First-principles data

We ran r2SCAN+rVV10 on the reaction Hf(NMe2)4 → C8H23HfN4* + H* (by C-H scission; Hf(NMe2)4 = tetrakis(dimethylamido)hafnium) at a full inhibitor layer of acetic acid (bound by AcOH → C2H3O* + O* + ½ H2; 3.9 per nm²), less one molecule per cell, on bare Mo(110) slab (1.54 nm² supercell) (remark: an unconfirmed saddle) and found that its Bader charge of the reacting Mo atom at the transition state is 0.43 e, its Bader charge of the reacting C atom at the transition state is 0.15 e and its Bader charge of the reacting H atom at the transition state is -0.20 e.
When the reaction MoCp2H2 → MoH(C5H5)2* + H* (MoCp2H2 = bis(cyclopentadienyl)dihydridomolybdenum) at a full inhibitor layer of (dimethylamino)trimethylsilane (bound by SiMe3(NMe2) → SiC5H14N* + ½ H2; 2.0 per nm²) on bare W(110) slab (1.48 nm² supercell) is calculated with r2SCAN+rVV10 (remark: the inhibitors move aside, over an unknown barrier), the Bader charge of the reacting Mo atom at the transition state is 0.93 e and the Bader charge of the reacting H atom at the transition state is -0.44 e.